Calculated properties

When the band of the antisymmetric Hf-Cl stretch of Cl bonded to Hf (one mode per cell) at the reacting site after the step N-H* + HfCl4 → N-HfCl3* + HCl on α-cristobalite SiO2(101) with 4.9 NH2 per nm² (1.6 nm² cell) is calculated with r²SCAN+rVV10 (remark: one of several forms of this termination; the product may have lower forms), the ⟨d⟩ of the stretching bonds is 2.414 Å and the Cartesian harmonic force constant k coupling the two atoms along their bond is 8.7 eV/Å².